Simulation summary

With DFT (r2SCAN), we obtain for Sc2TiGa [P-3m1] (remark: the magnetic order is undecided) a net magnetic moment μ of 0.2 μ_B/atom.
With DFT (r2SCAN), we obtain for tetragonal perovskite SrSnO3 a net magnetic moment μ of 0.0 μ_B/atom.
With r2SCAN+rVV10, we obtain for Na2Sr3CaZn5Si5 [R3m] a net magnetic moment μ of 0.0 μ_B/atom.
With DFT (r2SCAN), we obtain for Y3CoRuAu4Si6 [I-4m2] a net magnetic moment μ of 0.0 μ_B/atom.
Calculations on KMo35Sb14P28 [P-6] with r2SCAN+rVV10 yield a net magnetic moment μ of 0.0 μ_B/atom.
Calculations on CaYAlTiO6 [P-1] with DFT (r2SCAN) yield a net magnetic moment μ of 0.0 μ_B/atom.
Calculations on HgF2 [P42/mnm] with hybrid DFT (HSE06) yield a net magnetic moment μ of 0.0 μ_B/atom.
With DFT (r2SCAN), we obtain for Zr4SiB2N2 [P-6m2] a net magnetic moment μ of 0.0 μ_B/atom.